DFT results

[rev-vdW-DF2] TiCuAl(11-20) surface (P3m1), 4.2 Å film (remark: doubtful: it includes the strain energy of another functional's geometry): surface energy = 1.6 J/m2
[DFT (PBE)] ceria (CeO2) (Fm-3m), (111) surface, 9.5 Å film: surface energy = 0.7 J/m2; vs measured: CeO2 (Fm-3m): mean surface energy = 1.16 J/m² (surface enthalpy, anhydrous surface, averaged over facets, calorimetry on nanoparticles)
[DFT (PBEsol)] GaAlN2(11-20) surface (R3m), 6.3 Å film: surface energy = 2.2 J/m2
[DFT (PBEsol)] Fe2SeTe(100) surface (Pmmn), 5.8 Å film: surface energy = 0.9 J/m2